First-principles data

Task: estimate the LDA result for SnHfSiO6 (P2) (+3% uniaxial strain along [010]).
Answer: electron band mass 0.77 mₑ